Calculated properties

crystal & space group & theory & result \\
\hline
CaRhTeO6 & P-31c & DFT-r2SCAN & shortest Te–O distance 1.94 Å; shortest Rh–O distance 1.99 Å; shortest Ca–O distance 2.38 Å \\
intermetallic Ca$_4$RhCuZn$_2$ & P$\bar{6}$m2, no. 187 & r2SCAN+rVV10 & shortest Cu–Zn distance 2.44 Å; shortest Rh–Zn distance 2.44 Å; shortest Ca–Rh distance 3.06 Å; shortest Ca–Zn distance 3.06 Å \\
scandium platinum germanide (Sc$_2$Pt$_{12}$Ge$_7$) & P$\bar{6}$, no. 174 & DFT-r2SCAN & shortest Pt–Ge distance 2.39 Å; shortest Sc–Pt distance 3.01 Å \\
intermetallic La$_2$NiPt & P2$_1$/m, no. 11 & DFT-r2SCAN & shortest Ni–Pt distance 2.86 Å; shortest La–Ni distance 3.00 Å \\